Simulation summary

The reaction O-H* + O-HfI3* → (O)2HfI2* + HI (later ligand exchange; following O-H* + HfI4 → O-HfI3* + HI; the grafted Hf is bonded to two O and one OH of the surface) on hydroxylated monoclinic-phase HfO2 (-111), OH site density 2.3 per nm² terminal plus 2.3 per nm² bridging (lateral cell area of 1.31 nm²) was studied in r2SCAN+rVV10, where its H-I distance at the transition state (a bond that the reaction forms) equals 1.68 Å, its O-H distance at the transition state (a bond that the reaction breaks) equals 1.85 Å, its Hf-I distance at the transition state (a bond that the reaction breaks, shorter of two) equals 3.21 Å, its Hf-I distance at the transition state (a bond that the reaction breaks, longer of two) equals 3.55 Å and its lower bound on the transition state's imaginary frequency equals 257 cm-1.
The removal of one surface atom as TiCl(g) on rearranged form of bare C54-TiSi2(001), after adsorbing 3.8 Cl per nm² (1.57 nm² cell) was studied in r2SCAN+rVV10 (remark: not checked against measurements; a rebuilt layer, which a real surface needn't reach; an upper bound), where its removal energy (at the easiest site found, with any ligands taken from the surface) equals 5.79 eV.